Compound  Symmetry  System  Functional  Remark  Result
YSnSe2O  P4/nmm, No. 129  V_Se^0 (4-fold site), calculated in a cell of 30 atoms  r²SCAN+D3(BJ)+SOC  -  near-Fermi-level density of states (DOS, window half-width ≈ 0.4 eV) 0.146 states/eV per atom
Fr2HCl  R-3m, No. 166  -  hybrid DFT (HSE06)  -  theoretical minimum direct energy gap 3.947 eV
CrB-type NbB  Cmcm  (100) surface, 8.2 Å film  DFT (r2SCAN)  -  mean NN distance 2.073 angstrom; slab thickness d between the centres of the outermost atoms 6.419 angstrom; min. internuclear distance 1.779 angstrom
Ti2PtNiSi2  R3m, No. 160  Pt_Ti^0 (10-fold site), 24-atom supercell, referenced to the pure elements  DFT (PBEsol)  -  energy of formation 3.51 eV
LuFe4Al8  I4/mmm, No. 139  Al_Fe^0, calculated in a cell of 26 atoms  r²SCAN+rVV10  -  near-Fermi-level density of states (DOS, window half-width ≈ 0.4 eV) 0.432 states/eV per atom; spin polarization P close to the Fermi level -30.08 %; total spin moment m_s of the cell 11.38 Bohr magnetons; maximum site-projected spin moment 2.128 Bohr magnetons
CoAgAl2  I-4m2  (100) surface, 5.5 Å film  DFT (LDA)  -  near-Fermi-level density of states (DOS, window half-width ≈ 0.2 eV) 0.692 states/eV per atom
ordered Sn0.25Ge0.75Se0.375Te0.625  Pm, No. 6  Ga_Ge (site 3 of 6), 8.33% Ga substitution  hybrid DFT (HSE06)  -  theoretical gap between the highest occupied and lowest unoccupied levels 0.000 eV
W2RuPt  I4/mmm  (100) surface, 3.9 Å film  BEEF-vdW  -  near-Fermi-level density of states (DOS, window half-width ≈ 0.2 eV) 0.847 states/eV per atom
Cd2HgSSeTe  C2, No. 5  -  MS2  doubtful: the gap is so narrow that the bands may be inverted  hole eff. mass (directional harmonic avg.) 0.102 m_0
RhPdCuAl  F-43m, No. 216  -  DFT (r2SCAN)  -  near-Fermi-level density of states (DOS, window half-width ≈ 0.4 eV) 0.339 states/eV per atom
TiTaIr2Co4  Pmm2, No. 25  V_Co^0 (site 2 of 4), calculated in a cell of 32 atoms  DFT (PBEsol)  -  near-Fermi-level density of states (DOS, window half-width ≈ 0.4 eV) 1.089 states/eV per atom; spin polarization P close to the Fermi level -1.05 %; total spin moment m_s of the cell 0.354 Bohr magnetons; maximum site-projected spin moment 0.044 Bohr magnetons
TaWCo3  Cc, No. 9  -  DFT (r2SCAN)  -  average bond length from Ta to its 8 closest atoms 2.589 angstrom; average bond length from W to its 8 closest atoms 2.575 angstrom
TiTa5W6  C2/m, No. 12  -  DFT (r2SCAN)  -  near-Fermi-level density of states (DOS, window half-width ≈ 0.4 eV) 0.865 states/eV per atom
ScTi2N2(010)  Immm, No. 71  film thickness 10.3 Å  DFT (PBEsol)  -  near-Fermi-level density of states (DOS, window half-width ≈ 0.2 eV) 0.640 states/eV per atom
AuAsO4  C2/c, No. 15  -  DFT (PBEsol)  doubtful: it relaxed to a cell whose proportions differ from the given one's by over 8%  hole eff. mass (directional harmonic avg.) 2.083 m_0; isotropic shear modulus μ (Hill approximation) 12.82 GPa; polycrystalline Young's modulus (Hill) 32.97 GPa; isotropic Poisson ratio (VRH) 0.286; longitudinal sound velocity v_l (polycrystalline) 2.690 km s⁻¹; S-wave velocity of the polycrystalline material 1.474 km s⁻¹
Mg2Au3Bi  P4/mmm, No. 123  -  DFT (r2SCAN)  -  near-Fermi-level density of states (DOS, window half-width ≈ 0.2 eV) 0.344 states/eV per atom
MgZr3Pt2PdAl2  Amm2, No. 38  -  DFT (r2SCAN)  -  atomic volume 18.1 Å³/atom
Ta3AsP2(11-20)  P-6m2, No. 187  film thickness 5.0 Å  DFT (PBEsol)  -  theoretical VBM–CBM gap 0.00 eV
manganese tetrachloride  C2/c, No. 15  Cl_i^0, 30-atom cell, Mn-rich growth conditions  hybrid DFT (HSE06)  doubtful: it includes the strain energy of another functional's geometry  energy of formation 1.71 eV
ordered W0.75Mo0.25S0.75Se1.25  P3m1, No. 156  V_S^0 (site 3 of 3), 36-atom supercell, referenced to the pure elements  rev-vdW-DF2  -  energy of formation 3.67 eV
Na2Pb2S3  P-1, No. 2  Sb_Pb, 1 out of 10  PET-MAD-S 1.6 (machine-learned potential)  -  ΔE_sub 1.32 eV
La2PdCuGe2  P-6m2  -  DFT (r2SCAN)  -  near-Fermi-level density of states (DOS, window half-width ≈ 0.2 eV) 0.486 states/eV per atom
YRh2GaSi  P4/nmm, No. 129  Zr_Y, 1 out of 8  hybrid DFT (HSE06)  -  near-Fermi-level density of states (DOS, window half-width ≈ 0.4 eV) 0.339 states/eV per atom
TiVInC  P63mc  -  DFT (PBEsol)  -  near-Fermi-level density of states (DOS, window half-width ≈ 0.2 eV) 0.608 states/eV per atom; isotropic shear modulus μ (Hill approximation) 94.66 GPa; polycrystalline Young's modulus (Hill) 232.2 GPa; c11 252.1 GPa; c12 49.94 GPa; c13 104.3 GPa